First-principles data

We ran PET-OMAD-S (machine-learned potential) on SrZnInGe2 in Imm2 and found that its bulk modulus K is 52 GPa.